Computed values

We ran PBE0@PBE on SnZrSi2O8 [P3m1] and found that its calculated minimum direct band gap is 5.686 eV.

When ordered In1.5Al0.5O3 [R3, no. 146] (ε_[1-100] = +1.5%, uniaxial) is calculated with SevenNet-0 (machine-learned potential), the strain energy E_s is 1.527 meV per atom and the uniaxial stress (tension positive) is 2.708 GPa.

We ran DFT (PBEsol) on Bi2NiAlO6 [R3, no. 146] and found that its mean atomic volume is 11.2 Å^3/atom.

We ran rigid-ion Morse (force field) on Cu2MgSiO4 [P-3m1, no. 164] (under an applied pressure of 9 GPa) and found that its mean atomic volume is 10.4 Å^3/atom.